When RhPt4Au4 [#139] is calculated with DFT (LDA) (remark: doubtful: it includes the strain energy of another functional's geometry), the alloy formation enthalpy from the I4/mmm parent compounds Pt5Au4 and Rh5Au4 is 2.254 meV atom⁻¹.